Calculations on H_i near the SiO₂/Si₀.₅Ge₀.₅(001) interface, Si₀.₅Ge₀.₅ strained to Si (0.4 Å into the amorphous SiO2 from interface 2, bonded to 1 Si at charge +1, bonded to 1 Si at charge -1) with DFT-r2SCAN (remark: one site in one model; shallow levels aren't counted; its rebonding leaves an atom further out short of a bond) yield a most stable defect charge state with the Fermi energy at the valence-band maximum of Si₀.₅Ge₀.₅ of 0.00 e and a q(EF = E_CBM), Si₀.₅Ge₀.₅ of -1 e.
With HISS, we obtain for an In vacancy with added 2 H near the interface of amorphous HfO2 on amorphous In2O3 (3.0 Å into the amorphous In2O3 from interface 1) (remark: one site in one model; includes a wider rearrangement of the stack; not checked against measurements) a total energy gain from adding 2 free H atoms, with the Fermi level at the bottom of the conduction band of amorphous In₂O₃ of 7.73 eV.
With optB88-vdW//rev-vdW-DF2, we obtain for CH₂NCCH adsorbed on Al/Cu-terminated η2-CuAl (001) (b < c < a axis convention) (remark: the same calculation in rev-vdW-DF2 missed its lab check) an adsorption energy ΔE_ads (exothermic negative) of -3.62 eV and a ΔEf (vs. CH₄(g), NH₃(g), H₂(g)) of 3.51 eV.
Calculations on an O atom (in HO4Ru; bonded to Ru, and to 2 Si of the surface) of reacted RuO4 (split into HO3Ru (with H from the slab, on Si) and O (on Si)) on (110) face of silicon whose topmost atoms each carry a single hydrogen atom (coverage 0.80 per nm²) with r²SCAN on r²SCAN+rVV10 geometries (remark: other products may be lower) yield a Bader charge on O in the ground state of -1.62 e, a final-state Bader charge of O, including the core-hole charge of -0.97 e and a screening electrons gained by the adsorbate with the core hole (Bader count, which overstates charge transfer) of 0.38.
Calculations on the reaction Co(iPr-dad)2* → Co(CH3CH(CH3)NCHCNCH(CH3)CH3)(iPr-dad)* + H* on Co/Si-terminated CoSi2(110) (iPr-dad: 1,4-diisopropyl-1,4-diazabutadiene) with RPBE//rev-vdW-DF2 yield a TS energy vs. gas-phase reactant of 1.61 eV.
With RPBE at r²SCAN's lattice, we obtain for a defect pair of an Y atom occupying a Ge lattice site and a Si atom occupying a Ge lattice site (Y_Ge–Si_Ge) in alpha-quartz GeO₂ (P3₁21) (charge -1, C1 symmetry, local vibrational mode: the 2nd highest of 7, in a phonon gap) (remark: its lab check passed, but had no case like this; the structure may be metastable in r2SCAN) a harmonic frequency ω of 661 1/cm.
With harmonic transition-state theory on optB88-vdW//rev-vdW-DF2, we obtain for CH₃CH₂CH₃* dissociation to CH₃CHCH₃* + H* at the (110) surface of tungsten (remark: the same calculation in rev-vdW-DF2 missed its lab check on barriers) a log10(kf/s⁻¹) at 200 °C of 6.3, a log10(kf/s⁻¹) at 300 °C of 7.3, a log10(kf/s⁻¹) at 400 °C of 8.1, a log10 of the reverse rate constant in s⁻¹ at 300 °C, per site at unit coverages of 4.9 and a log10 of the reactive sticking probability at 300 °C of -4.2.
With LAK on r²SCAN geometries, we obtain for an O atom (bonded to 2 In and 2 Zn; 3.30 Å from the defect) at an O vacancy holding one H (charge +1; as H on metal; the missing O was bonded to 1 In, 1 Ga and 2 Zn; nearest metals Ga at 1.8 Å, Zn at 2.2 Å, In at 2.5 Å, Zn at 2.9 Å and Ga at 3.2 Å) in amorphous 1:1:2 indium-gallium-zinc oxide (remark: such values missed their lab check; a learned potential made the glass) a C_Q(¹⁷O) of -4.47 MHz.
Calculations on an ordered monolayer of the amine C12H27N (R-NH2 → RNH2*, R = dodecyl) on clean RuAl(110) (3.99 molecules per nm², 1 per cell) with rev-vdW-DF2 (remark: not checked against measurements; r2SCAN+rVV10's magnetism here may be an artefact) yield a reaction energy per molecule relative to the uncoated surface and gas-phase molecules (negative = favorable) of -1.98 eV, an energy change per unit area on reaction of the gas with the uncoated surface (negative if energy is released) of -7.9 eV/nm² and a bare-surface work function Φ0 of 4.97 eV.
Calculations on vacancy-mediated Li diffusion in hexagonal Os (P6₃/mmc) (on Os's site, paired with a vacancy of Os) with optB86b-vdW on r²SCAN geometries (remark: the same calculation in r2SCAN missed its lab check on differences between solutes) yield an activation energy of diffusion with equilibrium vacancies of 5.76 eV and a diffusion activation energy at constant vacancy concentration of 2.46 eV.
With RPBE, we obtain for W on Ni's site next to a vacancy of Ni in Ni (Fm-3m) (in the lowest form on its migration path) (remark: this method missed its lab check) a defect relaxation volume of 0.6 Å^3.
With r²SCAN+rVV10, we obtain for BCl₃ adsorbed on amorphous Si₃N₄ with 4.3 F and 4.3 NH per nm² (coverage 0.86 per nm², intact) (remark: one small patch, and a learned potential made the glass; the surface is metastable, as it has a lower form) a Q_Bader(adsorbate), net of -0.04 e and a vacuum level shift ΔE_vac due to adsorption of 1.39 eV.